Calculated properties

- trigonal K2Na4Sr12O15 [No. 164]: vdW-DF-cx density 4.26 g/cm³, energy above competing phases 24 meV/atom
- monoclinic Co2OsGe4Te2 [No. 14]: DFT-r2SCAN density 8.53 g/cm³, energy above competing phases 75 meV/atom, cohesive energy 4.22 eV/atom
- rhombohedral Zn4Be12PoSe15 [No. 160]: r2SCANh computed band gap 3.16 eV
- rhombohedral ZnWN2 [No. 160]: DFT-r2SCAN magnetic moment 0.00 μB per atom
- RhSb [Pnma], (001) surface: DFT-r2SCAN surface energy 1.02 J/m²
- GdPaZr6O16 [P1]: DFT-HSE06 computed band gap 4.99 eV
- hexagonal WPN [No. 187]: DFT-HSE06 density 10.42 g/cm³, energy above competing phases 81 meV/atom
- Ba3SrTh4O12 [R3c], neutral O vacancy, O-rich: DFT-r2SCAN formation energy 6.66 eV
- monoclinic RhSiSe [No. 14]: DFT-r2SCAN magnetic moment 0.00 μB per atom
- monoclinic CuHgBeAlTe4 [No. 7], interstitial H atom: r2SCAN, against HSE06's band edges defect's donor level, below the conduction-band bottom 1.15 eV, defect's deepest level, from the nearer band edge 0.69 eV, defect's acceptor level, above the valence-band top 0.69 eV, formation energy of interstitial H⁺ at the valence-band top 1.15 eV
- (110) cubic AlSb surface [No. 223]: r2SCAN+rVV10 surface energy 0.45 J/m²
- cubic Y2Pt2O7 [No. 227]: DFT-HSE06 computed band gap 3.17 eV
- double perovskite LiBa2IO6: DFT-r2SCAN bulk modulus 87 GPa
- triclinic Ca15Hf2Ti13Tc2O48 [No. 1]: DFT-HSE06 computed band gap 2.12 eV
- Zn3Ge7P6 [I-43m]: DFT-HSE06 formation energy -0.20 eV per atom
- PbMg4Zn14Sn3Te2O32 [C2]: DFT-HSE06 computed band gap 3.04 eV